rev-vdW-DF2 predicts that AlCl_ads + H_ads → Al_ads + HCl_ads on the (321) surface of molybdenum (remark: this method missed its lab check; no saddle, and the path may rise further; the top lies below the separated reactants or products) has an activation energy along the proposed path, from separately adsorbed reactants of 1.96 eV.